Compound	Symmetry	System	Functional	Remark	Result
Y2Cu17	R-3m	(11-20) surface	r²SCAN	-	E_surf 1.50 J m⁻²
CaPdIn5	P4/mmm	(102) surface	r²SCAN	-	vacuum work function 3.91 eV
Nb7B4C4	Immm	(001) surface	r²SCAN	-	E_surf 1.54 J m⁻²
Ca4Bi6O13	Amm2	-	r²SCAN	-	K_0 64 GPa
CuHgInTe3	Cm	-	r²SCAN+rVV10	47% if the elements aren't told apart	percentage of total facet area from the dominant form in the equilibrium morphology 26 %
Zr3GaO	Cmcm	(130) surface	r²SCAN	on (130), with the saddle 0.39 eV below the gas	DFT-r2SCAN reaction barrier for H2 dissociation starting from the free molecule and clean surface 0 eV
Pt9Ga3B4	P-62c	neutral gallium vacancy (V(Ga)), Ga-rich limit	r²SCAN	-	formation energy E_f 1.73 eV
half-Heusler TiRhSn	-	(100) surface	GGA-PBEsol	-	vacuum work function 4.18 eV